Calculated properties

(11-20)-oriented RuCo₂Ni surface (P-6m2), 5.1 Å film
functional: PBEsol
magnetic moment: 1.07 Bohr magnetons per atom

Sc₂HfB₆ (P6/mmm), neutral Hf-on-Sc antisite defect (Hf_Sc), 27-atom cell
functional: HSE06
electronic DOS in a window of about ±0.4 eV centered on the Fermi energy: 0.188 states/eV per atom

SrHOBr (P63mc), (11-20) surface, 6.2 Å film
functional: r²SCAN+D3(BJ)
surface energy: 0.54 J/m²

VRu₃ (Pm-3m)
functional: r²SCAN
formation energy per atom: -0.09 eV atom⁻¹

Zr₂AgIn (P4/mmm), neutral O interstitial defect (Oᵢ), 32-atom cell
functional: r²SCAN
electronic DOS in a window of about ±0.4 eV centered on the Fermi energy: 0.723 states/eV per atom

NaLiTe (Pnma), (001) surface, 8.3 Å film
functional: HSE06
CBM depth below vacuum: 1.64 eV

Ca₂WO₅ (C2)
functional: PBEsol
remark: doubtful
hole effective mass mh* harmonically averaged over directions: 2.318 m₀

Sr₃MgIn₂ (P4/mmm)
functional: PBEsol
wavenumber of the lowest-lying optical phonon at the Brillouin zone centre (negative if imaginary): 57.99 cm⁻¹